[r2SCAN+rVV10] tBuOH adsorbed on bare Ge(100), with buckled dimers (p(2×2)), coverage 0.78 per nm², intact: shortest bond length between an O atom of the adsorbate and an Ge atom of the surface = 2.12 Å, maximum adsorption-induced C–O bond length change = 0.055 Å, largest Δd(C-C) on adsorption = -0.010 Å